Calculated properties

compound & theory & net magnetic moment μ [μB/atom] \\
\hline
chalcopyrite AgGaS$_2$ & PBE0 & 0.0 \\